* HfCl4 adsorbed on H-terminated 4H-SiC(000-1), with one H on each top C atom, adsorbed without dissociation, 1.02/nm²: r2SCAN+rVV10 (remark: not checked against measurements) adsorption energy (negative if bound) -0.38 eV
* clean (111) surface of platinum, reaction Mo(PhEt)2 → Mo(PhEt)* + PhEt* (Mo(PhEt)2 = bis(ethylbenzene)molybdenum), supercell area of 1.07 nm²: optB88-vdW//r2SCAN+rVV10 (remark: not checked against measurements; a structure isn't fully relaxed; its electronic state is in doubt) reaction energy from the separated reactants to the adsorbed products -3.69 eV
* WS2 (2H polytype, P63/mmc) containing 5.7×10²⁰ As atoms per cm³ on 1.56% of its S lattice sites, bulk layered material, ordered neutral dopants, lattice constants fixed at pristine r2SCAN+rVV10 values, SOC neglected: HSE06 on r2SCAN+rVV10 geometries (remark: this method missed its lab check) calculated band-gap change ΔE_g for jellium hole doping of the pure host to the same carrier concentration -0.045 eV, Drude effective mass of the pure host with as many valence-band holes on a homogeneous negative background 0.694 m_0, unscreened plasma energy E_p of the host crystal with the same hole density compensated by jellium instead of dopant ions 1.07 eV
* c-CCHCH(O)CHCH/Ru(10-11): r2SCAN+rVV10//rev-vdW-DF2 (remark: the same calculation in rev-vdW-DF2 missed its lab check) energy of formation from H2O(g), CH4(g) and H2(g) 4.95 eV
* SiHI(ads) on Mo5Si3(110) with Si termination: RPBE//rev-vdW-DF2 (remark: the same calculation in rev-vdW-DF2 missed its lab check) energy of formation from SiH4(g), HI(g) and H2(g) -1.16 eV
* amorphous 3:1:2 indium-gallium-zinc oxide, Zn atom (bonded to 4 O at 1.91 to 2.05 Å), defect-free quenched configuration #7: HSE06 on r2SCAN geometries (remark: such values missed their lab check; a learned potential made the glass) zinc-67 quadrupolar coupling C_Q 33.0 MHz
* reaction Ti(CH3NCH2)(N(CH3)2)2(Cp)* → Ti(N(CH3)2)2(Cp)* + CH3NCH2* on Al-terminated γ-TiAl(110): r2SCAN+rVV10//rev-vdW-DF2 (remark: the same calculation in rev-vdW-DF2 missed its lab check; the energy of spin polarization is rev-vdW-DF2's; the program warned about an electronic state; may be too high, as its change with spin is borrowed; the slab's lower magnetic state isn't used) activation barrier relative to the adsorbed reactant 0.44 eV
* polar orthorhombic (Pca21) HfO2 with uncompensated vacancies on 3.12% of the O sites, (001) film at 0% biaxial strain, Hf32O62 cell, uniform polarization reversal with oxygen crossing the cation planes, through Pbcm: GGA-PBEsol (remark: the same calculation in r2SCAN+rVV10 missed its lab check; real films switch at far lower fields) intrinsic coercive field from the maximum slope of the switching path, forward 16.4 MV/cm, intrinsic switching field from the maximum slope of the energy path, backward 16.5 MV/cm